DFT results

solid Al(C₇H₁₃N)Cl₂H (SMILES of C₇H₁₃N: C₁CN₂CCC₁CC₂), molecular crystal, space group P21/c, hypothetical packing copied from the Ga analogue
functional: rev-vdW-DF2
mean distance between bonded aluminum and chlorine atoms: 2.162 Å
mean distance between bonded aluminum and nitrogen atoms: 1.981 Å
intermolecular d_min(H···H): 2.10 Å
minimum intermolecular Cl–H distance: 2.73 Å
minimum intermolecular C–H distance: 2.79 Å
minimum intermolecular Al–C distance: 4.32 Å